DFT results

1. the gas-phase reaction Ta(NEtMe)5 → Ta(NEtMe)4 + NEtMe: PBE0-D3(BJ) Ta-N bond length to the leaving ligand in the reactant 2.040 angstrom, cumulative Wiberg-Mayer bond order of the leaving ligand to the remaining fragment 0.92, relaxed force constant of the breaking bond 271 N/m, net charge on the dissociating ligand in the undissociated reactant from Bader analysis -0.54 e, ΔE_elec for dissociation into unrelaxed fragments 382 kJ mol⁻¹
2. gas-phase reaction TaCl3(NMe2)2 → TaCl3(NMe2) + NMe2: PBE0-D3(BJ) Ta-N bond length to the leaving ligand in the reactant 1.929 angstrom, cumulative Wiberg-Mayer bond order of the leaving ligand to the remaining fragment 1.18, relaxed force constant of the breaking bond 391 N/m, net charge on the dissociating ligand in the undissociated reactant from Bader analysis -0.37 e, ΔE_elec for dissociation into unrelaxed fragments 401 kJ mol⁻¹